First-principles data

Formula & System & Theory & Remark & Result \\
\hline
the reaction CH2OH* → CH2* + OH* on Co(0001) & - & RPBE//rev-vdW-DF2 & not checked against measurements & reaction energy (each species adsorbed separately) -0.72 eV \\
MoO$_2$Cl$_2$* dissociation into MoOCl$_2$* and O* on the Si-terminated (112) surface of tetragonal MoSi$_2$ with 4.8 preadsorbed Cl atoms per nm² & surface cell area 1.24 nm² & rev-vdW-DF2 & this method missed its lab check on clean surfaces' barriers; the saddle has no imaginary mode on a rigid slab; the surface itself rearranges; the layer rearranges into a higher form than its reference, and a lower one may exist & energy of the transition state relative to the gas-phase reactant -1.79 eV; energy of the transition state less that on the clean surface, both relative to the gas 0.78 eV \\
amorphous SiO2 with 4.1 OH per nm² & reaction OH* + APTES → C9H22NO3Si* + H2O (APTES = (3-aminopropyl)triethoxysilane), 1.45 nm² cell, gas at 10 Pa & transition-state theory on r²SCAN+rVV10 & this method missed its lab check on sticking probabilities; a lower path may exist; one patch of a glass that a learned potential made; the slab has a lower form; with estimated vibrations & log10 of the net rate per site in s⁻¹, ignoring competing reactions (150 °C) -6.9; log10 of the net rate per site in s⁻¹, ignoring competing reactions (250 °C) -4.6; log10 of the net rate per site in s⁻¹, ignoring competing reactions (350 °C) -4.6; log10 of the net rate per site in s⁻¹, ignoring competing reactions (450 °C) -4.6 \\
zinc(II) selenide (ZnSe) & substitutional tantalum on the zinc site & r²SCAN with HSE06 band edges & such peaks were too low in GaN & emission peak if radiative (electron capture at charge +2) 1.27 eV \\